Simulation summary

An O atom (bonded to 2 In and 1 Ga at 1.89 to 2.21 Å) in amorphous ternary oxide containing indium and gallium in a mole ratio of 3 to 1 (pristine structure from quench run 6) was studied in HSE06 on r2SCAN geometries (remark: such values missed their lab check; a learned potential made the glass), where its ¹⁷O quadrupole coupling C_Q (eQV_zz/h) equals 4.29 MHz.

An O atom (bonded to 3 In; 3.14 Å from the defect) at interstitial H (charge +1; as a hydroxyl; nearest metals In at 2.6 Å, In at 2.8 Å, In at 2.9 Å, In at 2.9 Å and In at 3.1 Å) in amorphous ternary oxide containing indium and zinc in a mole ratio of 5 to 1 was studied in HSE06 on r2SCAN geometries (remark: such values missed their lab check; a learned potential made the glass; the sign means little, as η is near 1), where its ¹⁷O quadrupole coupling C_Q (eQV_zz/h) equals 5.11 MHz.

Within r²SCAN, an O atom (bonded to 2 In, 1 Ga and 1 Zn; 2.83 Å from the defect) at interstitial H (charge -1; as H on metal; nearest metals Zn at 1.7 Å, In at 1.8 Å, Ga at 2.8 Å, In at 3.3 Å and In at 3.4 Å) in amorphous In-Ga-Zn oxide (In:Ga:Zn = 4:1:1) (remark: such values missed their lab check; a learned potential made the glass; usually not the lowest form at this charge) is found to have a ¹⁷O quadrupole coupling C_Q (eQV_zz/h) of -2.47 MHz and a quadrupolar asymmetry of 0.62.

Within LAK on r2SCAN geometries, an O atom (bonded to 4 Zn; 3.94 Å from the defect) at an O vacancy (charge 0; the missing O was bonded to 3 In and 1 Zn; nearest metals In at 1.8 Å, In at 2.0 Å, Zn at 2.5 Å, In at 2.7 Å and In at 3.5 Å) in amorphous ternary oxide containing indium and zinc in a mole ratio of 1 to 3 (remark: such values missed their lab check; a learned potential made the glass; it may ionize in a larger cell) is found to have a ¹⁷O quadrupole coupling C_Q (eQV_zz/h) of 2.12 MHz.

An O atom (bonded to 3 In and 1 Ga; to 4 In without the defect; 3.54 Å from the defect) at interstitial H (charge -1; as a hydroxyl; nearest metals Ga at 2.4 Å, Ga at 2.6 Å, Ga at 2.6 Å, In at 2.7 Å and In at 3.4 Å) in amorphous ternary oxide containing indium and gallium in a mole ratio of 1 to 1 was studied in LAK on r2SCAN geometries (remark: such values missed their lab check; a learned potential made the glass; metals trap two of the electrons, and in HSE06 such forms are almost never as stable as charge +1), where its ¹⁷O quadrupole coupling C_Q (eQV_zz/h) equals 2.93 MHz.

Within HSE06 on r2SCAN geometries, an O atom (bonded to 1 In and 2 Zn; 1.66 Å from the defect) at interstitial H (charge -1; as a hydroxyl; nearest metals Zn at 2.3 Å, In at 2.5 Å, Zn at 2.5 Å, Zn at 2.7 Å and In at 3.0 Å) in amorphous ternary oxide containing indium and zinc in a mole ratio of 1 to 1 (remark: such values missed their lab check; a learned potential made the glass; it may ionize in a larger cell; metals trap two of the electrons, and in HSE06 such forms are almost never as stable as charge +1; includes a lasting rearrangement of the glass; the sign means little, as η is near 1) is found to have a ¹⁷O quadrupole coupling C_Q (eQV_zz/h) of -4.54 MHz.

Within HSE06 on r2SCAN geometries, an O atom (bonded to 4 Zn at 1.87 to 2.13 Å) in amorphous Ga-Zn oxide (Ga:Zn = 1:5) (defect-free, quenched sample 5) (remark: such values missed their lab check; a learned potential made the glass) is found to have a ¹⁷O quadrupole coupling C_Q (eQV_zz/h) of -1.93 MHz.

Within HSE06 on r2SCAN geometries, an O atom (bonded to 4 In; 3.70 Å from the defect) at interstitial H (charge +1; as a hydroxyl; nearest metals Ga at 2.2 Å, Ga at 2.5 Å, In at 2.7 Å, In at 2.8 Å and Ga at 2.8 Å) in amorphous In-Ga oxide (In:Ga = 2:1) (remark: such values missed their lab check; a learned potential made the glass) is found to have a ¹⁷O quadrupole coupling C_Q (eQV_zz/h) of 2.20 MHz.